Simulation summary

We ran CCSD(T)//ωB97X-D3(BJ) on dissociative electron attachment to gas-phase GaH2Cl yielding Cl⁻ and GaH2 (remark: not checked against measurements) and found that its minimum energy thermochemically required for the reaction at 0 K is 1.04 eV.